DFT results

r2SCAN meta-GGA run on LaNiAl (C2/m) finished: shortest distance from Ni to its first shell of neighbours = 2.469 Å, longest distance from Ni to its first shell of neighbours = 2.804 Å
r2SCAN meta-GGA run on NiAl (C2/m) finished: shortest distance from Ni to its first shell of neighbours = 2.361 Å, longest distance from Ni to its first shell of neighbours = 2.804 Å
DFT (PBEsol) run on NiPdCoFe (P2/m) finished: shortest distance from Ni to its first shell of neighbours = 2.535 Å, longest distance from Ni to its first shell of neighbours = 2.611 Å
r2SCAN meta-GGA run on NiCa2N2 (C2/m) finished: shortest distance from Ni to its first shell of neighbours = 1.819 Å, longest distance from Ni to its first shell of neighbours = 1.897 Å
DFT (PBEsol) run on CoNi5 (C2/m) finished: shortest distance from Ni to its first shell of neighbours = 2.433 Å, longest distance from Ni to its first shell of neighbours = 2.454 Å
r2SCAN meta-GGA run on NiRu5Si6 (C2/m) finished: shortest distance from Ni to its first shell of neighbours = 2.469 Å, longest distance from Ni to its first shell of neighbours = 2.489 Å
r2SCAN meta-GGA run on Ni2Ir4W5Mo (Cm) finished: shortest distance from Ni to its first shell of neighbours = 2.612 Å, longest distance from Ni to its first shell of neighbours = 2.781 Å
r2SCAN meta-GGA run on Sn2AgNi3Sb (Cm) finished: shortest distance from Ni to its first shell of neighbours = 2.494 Å, longest distance from Ni to its first shell of neighbours = 2.789 Å
r2SCAN meta-GGA run on Hf2NiSi2 (C2/m) finished: shortest distance from Ni to its first shell of neighbours = 2.255 Å, longest distance from Ni to its first shell of neighbours = 2.402 Å
r2SCAN meta-GGA run on Cu7Ni3 (C2/m) finished: shortest distance from Ni to its first shell of neighbours = 2.475 Å, longest distance from Ni to its first shell of neighbours = 2.524 Å
r2SCAN meta-GGA run on Ni2Ti2SiGe (P2_1/m) finished: shortest distance from Ni to its first shell of neighbours = 2.284 Å, longest distance from Ni to its first shell of neighbours = 2.986 Å
r²SCAN+D3(BJ) run on C8H5NiS5 (P21) finished: shortest distance from Ni to its first shell of neighbours = 2.062 Å, longest distance from Ni to its first shell of neighbours = 2.131 Å
r2SCAN meta-GGA run on Al2NiCo3 (Cm) finished: shortest distance from Ni to its first shell of neighbours = 2.460 Å, longest distance from Ni to its first shell of neighbours = 2.668 Å
DFT (PBEsol) run on NiPt2Fe3 (C2/m) finished: shortest distance from Ni to its first shell of neighbours = 2.543 Å, longest distance from Ni to its first shell of neighbours = 2.641 Å
r2SCAN meta-GGA run on NiAgPt2Si4 (Pm) finished: shortest distance from Ni to its first shell of neighbours = 2.363 Å, longest distance from Ni to its first shell of neighbours = 2.904 Å
r2SCAN meta-GGA run on Al5Ni3 (C2/m), (001) biaxial strain, ε = +3% (remark: doubtful) finished: shortest distance from Ni to its first shell of neighbours = 2.475 Å